First-principles data

Task: estimate the hybrid DFT (HSE06) result for triclinic Tl$_2$SiSe$_3$ (space group P$\bar{1}$, no. 2) (-2.4% biaxial strain in the (001) plane).
Answer: largest Si–ligand distance in the first coordination shell 2.321 angstrom and strain perpendicular to the (001) plane 1.308 %

Q: What does MGGAC give for monoclinic Sn$_2$GeSi$_2$C (space group Cm, no. 8)?
A: The calculated bandgap energy is 0.00 eV.

Task: estimate the DFT (r2SCAN) result for orthorhombic TiPtSi (space group Pnma, no. 62) (remark: without LO-TO splitting).
Answer: ω$_{max}$(Γ) 450 1/cm

Q: What does LAK give for L12 Mn$_3$Ge (+2.4% uniaxial strain along [001]) (remark: doubtful)?
A: The volume per atom is 16.1 Å3/atom.

Task: estimate the DFT-PBEsol result for tetragonal RbZnAs (space group P4/nmm, no. 129).
Answer: bulk modulus K 24 GPa

Task: estimate the DFT (LDA) result for hexagonal Ni$_3$Sb (space group P6$_3$/mmc, no. 194).
Answer: DOS near E$_F$ (about ±0.4 eV) 0.752 states/eV per atom

Task: estimate the hybrid DFT (HSE06) result for rhombohedral Nb$_3$W$_2$ (space group R$\bar{3}$m, no. 166).
Answer: DOS near E$_F$ (about ±0.2 eV) 0.606 states/eV per atom

Task: estimate the PET-OMAD-S (machine-learned potential) result for rhombohedral Mg$_4$Te$_7$O (space group R3, no. 146) (remark: doubtful: the cell and its end members may not have kept one structure).
Answer: energy of mixing ΔE$_{mix}$ (reference states: MgO$_2$ and MgTe$_2$, both in space group Pa$\bar{3}$) 40.29 meV/atom

Q: What does DFT-PBEsol give for Nb2Mo2CN3 (space group Pm)?
A: The bulk modulus K is 355 GPa.

Q: What does hybrid DFT (HSE06) give for monoclinic Ba$_5$Te$_3$SSe (space group Cm, no. 8) (remark: without LO-TO splitting)?
A: The ω$_{max}$(Γ) is 166 1/cm.

Task: estimate the DFT-PBEsol result for chalcopyrite CuBSe2 (space group I-42d) (-4.5% biaxial strain in the (100) plane) (remark: without LO-TO splitting).
Answer: ω$_{max}$(Γ) 621 1/cm

Q: What does DFT (r2SCAN) give for monoclinic Ga$_3$Al$_2$N$_4$P (space group Cm, no. 8) (-1% biaxial strain in the (010) plane)?
A: The lattice parameter along the a axis is 10.75 angstrom, the b-axis lattice constant is 3.303 angstrom, the c-axis length is 7.965 angstrom, the theoretical density is 4.761 g/cc, the ⟨d$_{NN}$⟩ is 1.956 angstrom and the shortest P–X distance (X in the first shell) is 2.230 angstrom.

Task: estimate the DFT-PBEsol result for trigonal NaLiBe$_2$P$_2$ (space group P$\bar{3}$m1, no. 164).
Answer: m$_e$* 0.40 m0

Task: estimate the AM05+U result for monoclinic calcium metavanadate (space group C2/m, no. 12).
Answer: volume per atom 15.6 Å3/atom

Task: estimate the rev-vdW-DF2 result for hexagonal RuSi$_2$Al$_6$ (space group P$\bar{6}$2m, no. 189).
Answer: DOS near E$_F$ (about ±0.2 eV) 0.307 states/eV per atom

Task: estimate the DFT (r2SCAN) result for trigonal Ba$_2$SrS$_3$ (space group P$\bar{3}$m1, no. 164).
Answer: m$_e$* 0.44 m0

Task: estimate the WC result for orthorhombic TaIr (space group Cmcm, no. 63).
Answer: DOS near E$_F$ (about ±0.2 eV) 0.596 states/eV per atom and mean magnitude of the group velocity on the Fermi surface 3.938 10⁵ m/s

Q: What does DFT (LDA) give for monoclinic Si$_6$CGe$_5$ (space group C2, no. 5) (remark: doubtful: the gap is so narrow that the bands may be crossed or inverted)?
A: The calculated bandgap energy is 0.11 eV.

Task: estimate the hybrid DFT (HSE06) result for tetragonal ZnIn$_2$ (space group I4/mcm, no. 140) (remark: without LO-TO splitting).
Answer: ω$_{max}$(Γ) 160 1/cm

Task: estimate the MACE-MPA-0 (machine-learned potential) result for W5Fe (space group P4/mmm) (remark: without LO-TO splitting).
Answer: ω$_{max}$(Γ) 225 1/cm

Task: estimate the r2SCAN+D3(BJ) result for monoclinic Ga$_3$TeSe$_2$ (space group Cm, no. 8) (-1% biaxial strain in the (001) plane) (remark: without LO-TO splitting).
Answer: ω$_{max}$(Γ) 304 1/cm

Q: What does DFT (r2SCAN) give for hexagonal TiPdPt (space group P6$_3$/mmc, no. 194)?
A: The product of resistivity and electron mean free path along the c direction is 7.671 10⁻¹⁶ Ω m².

Q: What does DFT (r2SCAN) give for orthorhombic ordered Na$_{0.8}$Li$_{0.2}$I (space group Immm, no. 71)?
A: The E$_f$ is -1.57 eV atom⁻¹.

Task: estimate the r2SCAN-L result for IrRhZnSi (space group F-43m).
Answer: DOS near E$_F$ (about ±0.2 eV) 0.484 states/eV per atom and mean magnitude of the group velocity on the Fermi surface 3.858 10⁵ m/s

In the lab, Cd3Sb2 (phase not stated) shows a formation enthalpy of -4 kcal/mol, or -0.035 eV/atom (298 K).
Task: estimate the hybrid DFT (HSE06) result for trigonal Cd$_3$Sb$_2$ (space group P$\bar{3}$m1, no. 164) (remark: doubtful: it includes the strain energy of another functional's geometry).
Answer: E$_f$ -0.04 eV atom⁻¹

Q: What does mBEEF give for tetragonal Hf$_2$Mn (space group I4/mmm, no. 139)?
A: The volume per atom is 17.3 Å3/atom.

Task: estimate the SOGGA result for trigonal BaSi2 (space group P-3m1).
Answer: lowest zone-center optical phonon frequency (negative if imaginary) 149.5 1/cm

Measurements on MgSnO3 (phase not stated) find an optical gap of 3.38 eV (film, direct allowed, spray-deposited from 1:1 Mg:Sn solution, annealed at 500 C, Tauc plot).
Task: estimate the SOGGA11-X result for monoclinic magnesium metastannate (space group P2$_1$/m, no. 11) (+3% biaxial strain in the (001) plane, other dimensions held).
Answer: calculated bandgap energy 5.22 eV

Task: estimate the DFT-PBEsol result for orthorhombic ZrCoZn (space group Cmcm, no. 63).
Answer: bulk modulus K 156 GPa

Q: What does r2SCAN+D3(BJ) give for rhombohedral Au$_2$AgAl (space group R$\bar{3}$m, no. 166)?
A: The lowest zone-center optical phonon frequency (negative if imaginary) is 54.13 1/cm.

Q: What does hybrid DFT (HSE06) give for orthorhombic Ag$_2$CdHfSe$_2$Te$_2$ (space group Fmm2, no. 42)?
A: The E$_f$ is -0.61 eV atom⁻¹.

Task: estimate the DFT (r2SCAN) result for BeZn3Te4 (space group P-43m) (+3% biaxial strain in the (001) plane).
Answer: volume per atom 27.8 Å3/atom